First-principles data

(110) facet of CuCl, reaction Cu* + pyridine(g) → Cu(py)* (py = pyridine) at a top Cu atom (originally bonded to 3 Cl), simulation cell with a 1.60 nm² cross-section parallel to the surface
functional: rev-vdW-DF2//r2SCAN+rVV10
remark: not checked against measurements; the whole slab distorted, so it may not be the real surface
reaction energy of the ligand's uptake: -1.01 eV

the head-to-tail 90° domain wall on (011) in polar orthorhombic (Pca21) Hf0.5Zr0.5O2, a twin that exchanges b and c, by the operation (a,c,b), cations ordered in planes that alternate along a
functional: PBEsol
remark: not checked against measurements
wall energy: 268.1 mJ/m²
barrier for the whole wall to move one step (with oxygen staying in its cation tetrahedron): 15.3 mJ/m²
change in polarization across the wall (with oxygen staying in its cation tetrahedron): 77.2 μC/cm²